Computed values

Within hybrid DFT (HSE06), the Zn-vacancy pair (ZnSi–VSi) in diamond cubic elemental silicon (Fd-3m, No. 227) (N↑ − N↓ equivalent to 1 μB at q = -1 and 2 μB at q = -2, higher-lying local minimum at q = -2) (remark: it has rearranged away from the named sites; the spin is unsure; such energies were too low in their lab check) is found to have an Eem^vert (e⁻ capture, initial q = -1) of 0.13 eV, a vertical photoionisation energy for electron release from charge state -2 of 0.21 eV, a vertical emission energy for radiative capture of a hole by the defect in charge state -2 of 0.93 eV and an E_opt (vertical), hole photoionization to the valence band from charge -1 of 1.00 eV.

The reaction HfCl4 → HfCl3* + Cl* at a full inhibitor layer of 1,2,4-triazole (bound by triazole → C2H3N3*; 3.8 per nm²), less one molecule per cell, on clean Ru(0001) (in-plane cell area 1.57 nm²) was studied in r2SCAN+rVV10 (remark: an unconfirmed saddle; the inhibitors move aside, over an unknown barrier), where its Bader partial charge on the reacting Hf atom in the transition-state structure equals 2.19 e and its Bader partial charge on the reacting Cl atom in the transition-state structure equals -0.55 e.

Mg on Zr's site in rock-salt ZrN (Fm-3m) was studied in DFT (r2SCAN) (remark: not checked against measurements), where its one third of the trace of the isotropic elastic dipole tensor, Tr(P)/3 (positive if the defect expands the lattice) equals -4.6 eV.

The etch step (*Ge)(*GeH)(*Si)SiH + HF(g) → (*Ge)(*GeH)(*Si)SiF + H2(g) (HF replacing H) on Si0.5Ge0.5(100) (2×1) reconstruction with one H on each atom of the dimers (Si site, starting bonds (Å): H 1.49, Si 2.36, Ge 2.40, Ge 2.45, cell 1.22 nm²) was studied in transition-state theory on r2SCAN+rVV10 (remark: this method missed its lab check on barriers; one random arrangement of the alloy), where its log10 of the gas-surface reaction rate per open site in s⁻¹ at 1 Torr and 25 °C, gas phase as the initial state equals -14.0, its log10 of the gas-surface reaction rate per open site in s⁻¹ at 1 Torr and 250 °C, gas phase as the initial state equals -6.6, its log10 of the gas-surface reaction rate per open site in s⁻¹ at 1 Torr and 600 °C, gas phase as the initial state equals -2.5, its log10 k (k in s⁻¹) at 25 °C, starting from the adsorbed state equals -8.5 and its log10 k (k in s⁻¹) at 250 °C, starting from the adsorbed state equals 0.3.

Within PBE0-D3(BJ)//ωB97X-D3(BJ), the gas-phase dissociative electron attachment e⁻ + Mo(NtBu)F → Mo(NtBu)⁻ + F (remark: not checked against measurements) is found to have a thermochemical threshold Eth(0 K) of 5.52 eV.

Within ωB97M-V//ωB97X-D3(BJ), gaseous HfCp(NH2)3 (name: triamido(cyclopentadienyl)hafnium) is found to have a N 2p weight in the hole orbital created by vertical ionization of 67 %, a C 2p weight in the hole orbital created by vertical ionization of 24 %, a Hf 5d weight in the hole orbital created by vertical ionization of 7 % and an rms radius of the hole orbital for vertical ionization of 2.2 angstrom.

the gas-phase reaction CoCp(CO)2 → CoCp(CO) + CO was studied in a collision-limit estimate on ωB97M(2)//PBE0-D3(BJ) with Lindemann falloff (remark: not checked against measurements; far from the other functionals; the products need a change of spin), where its log10 of the upper limit to the rate constant in s⁻¹ at 300 °C in 100 Pa of N2 equals -8.8.

Within PBEsol at r2SCAN's lattice, the C-O pair (C(Al)–O(i)) in alpha-aluminium oxide (q = +1, point group C1) is found to have a mean separation of the defect's carbon atom from 4 neighbouring oxygen atoms of 1.407 angstrom and a 2nd smallest bond length r(O–C) at the defect centre of 1.405 angstrom.

H3O⁺-mediated Si–N bond hydrolysis in Si(CH3)(NH2)2–NHSiH3 (SiCN cluster model) in aqueous solution (1 M etchant, 3 more waters treated explicitly, associative channel) was studied in ωB97M-V/SMD//B3LYP-D4 (remark: this method missed its lab check), where its electronic energy of the entrance-channel complex relative to the separated-reactant asymptote equals -95.4 kJ/mol, its relative electronic energy of TS1 (Si–O bond forming, separated reactants = 0) equals -87.2 kJ/mol, its electronic energy of intermediate 1 (adduct) referenced to the infinitely separated reactants equals -98.9 kJ/mol, its electronic energy change from the isolated reactants to transition state 2 (hydrogen transfer) equals -81.5 kJ/mol, its electronic energy of the second reaction intermediate (adduct) measured from the reactants at infinite separation equals -81.5 kJ/mol and its electronic energy change from the separated reactants to transition state 3 (hydrogen transfer) equals -77.6 kJ/mol.

the gas-phase DEA reaction NiCl(NH2) + e⁻ → Ni(NH2)⁻ + Cl was studied in CCSD(T)//ωB97X-D3(BJ) (remark: not checked against measurements; a ground state's spin is unsure; an electronic state is unsure), where its thermochemical threshold Eth(0 K) equals 3.51 eV.

CH3CHC(ads) → CH2CHC(ads) + H(ads) on Si-terminated PtSi(011) (axes b < a < c) was studied in harmonic transition-state theory on rev-vdW-DF2 (remark: this method missed its lab check on barriers), where its 300 °C reverse rate constant per site at unit coverages, log10(k/s⁻¹) equals 2.4.

Within DFT (r2SCAN), the migration of a lattice Si atom into a neighboring V_Si site in orthorhombic Ru2Si (Pnma, No. 62) (d = 3.47 Å, Δ(x, y, z) = (-0.5, 0, -0.3) in fractional coordinates) (remark: not checked against measurements) is found to have an energy barrier Eb of 3.18 eV.

CF3/Rh(111), clean surface (non-dissociative adsorption, θ = 1.01 nm⁻²) was studied in r2SCAN+rVV10 (remark: this method missed its lab check), where its energy of adsorption, negative when adsorption is favorable equals -2.42 eV.

Within r2SCAN-D4//ωB97X-D3(BJ), the gas-phase dissociative electron attachment e⁻ + TiCpBr → TiCp + Br⁻ (remark: not checked against measurements; a ground state's spin is unsure) is found to have a thermochemical threshold Eth(0 K) of 1.59 eV.

Within DFT (LDA), B-doped wurtzite GaN with B on 6.25% of cation sites (σ = 0, single SQS configuration, Ga45B3N48) (remark: the same calculation in r2SCAN+rVV10 missed its lab check) is found to have an optical dielectric constant normal to the c-axis of 5.64 and an electronic contribution-only relative permittivity ε∞,33, 3 ∥ c of 5.82.

gaseous AsI2 (name: arsenic diiodide) was studied in ωB97X-D3(BJ), where its Hirshfeld charge on As equals 0.13 e, its Hirshfeld charge on each I atom equals -0.07 e, its spin population (Hirshfeld) of the arsenic atom equals 0.76 and its Hirshfeld atomic spin population of each I equals 0.12.

An In atom (bonded to 6 O; 3.70 Å from the defect) at interstitial H (charge -1; as a hydroxyl; nearest metals Ga at 2.4 Å, Zn at 2.4 Å, Ga at 2.6 Å, In at 2.8 Å and Zn at 2.9 Å) in amorphous InGaZnO_x (In/Ga/Zn molar ratio 2/2/1) was studied in DFT (r2SCAN) (remark: not checked against measurements; a learned potential made the glass; it may ionize in a larger cell; metals trap two of the electrons, and in HSE06 such forms are almost never as stable as charge +1; without the cell's charged background, about 0.2 eV higher per unit of positive charge; with the core hole its sign may differ), where its In 1s BE shift (initial state only) vs. mean In BE of the defect-free film equals 0.79 eV and its In 1s BE shift (initial state only, same atom, defective minus pristine) equals 0.28 eV.

Within r2SCAN on r2SCAN+rVV10 geometries, a free-standing (001) film of 6 cation layers cut from tetragonal (P42/nmc) ZrO2 (indexed on a 3.6 × 3.6 × 5.2 Å cell, with 1 HF taken up on each face per 26 Å² cell) (remark: not checked against measurements) is found to have an E_rel of the parent crystal (reference: bulk monoclinic P21/c) of 79.8 meV per cation.

Interstitial Mg in C (Fd-3m) (neutral, 1e20 defects/cm³, 300 K, relaxation-time approximation) was studied in HSE06 (partly with r2SCAN force constants) + T-matrix and Boltzmann transport (remark: the same calculation in r2SCAN missed its lab check; from a small supercell, whose images affect the defect strongly), where its phonon frequency f_50 at 50% of the accumulated κph equals 3.8 THz and its cutoff phonon mean free path for 50% accumulation of κ_lat equals 3000 nm.

Within DFT-PBEsol, interstitial Os in OsSi (Pm-3m) (remark: not checked against measurements) is found to have a defect formation energy (effective), E_f^eff, for the on-stoichiometry crystal at 300 °C of 8.60 eV.

An O atom (bonded to 2 In and 2 Zn; 3.06 Å from the defect) at an O vacancy (charge 0; the missing O was bonded to 2 In and 1 Zn; nearest metals Zn at 1.7 Å, In at 1.7 Å, In at 2.1 Å, In at 3.2 Å and In at 3.4 Å) in amorphous oxide of In and Zn in the atomic ratio 1:1 was studied in HSE06 on r2SCAN geometries (remark: such values missed their lab check; a learned potential made the glass), where its C_Q(¹⁷O) equals -1.38 MHz.

Within RPBE//rev-vdW-DF2, SiIOH* → SiOH* + I* on the Si-terminated (10-11) surface of hexagonal MoSi2 (remark: not checked against measurements; the surface itself rearranges) is found to have a reaction energy for separately adsorbed reactants and products of -0.45 eV.

the aqueous conversion of [Ru(HO2)2(OH)2(H2O)2] (octahedral, triplet, ligand bound by 2 O, protonated at O ×2) to [Ru(HO2)2(OH)2(H2O)2] (octahedral, singlet, ligand bound by 2 O, protonated at O ×2) (ligand, in any protonation state: peroxide) was studied in LC-ωPBE-D3(BJ)/SMD//B3LYP-D4 with no outer waters (remark: not checked against measurements), where its change in standard Gibbs free energy at 25 °C equals 21.9 kJ/mol.

the isolated neutral Ag–I diatomic system (lowest state found, impact parameter b = 0, vs. Ecm) was studied in scalar-relativistic ωB97M-V (remark: not checked against measurements), where its classical turning point at 1000 eV equals 0.726 angstrom and its classical turning point at 3000 eV equals 0.525 angstrom.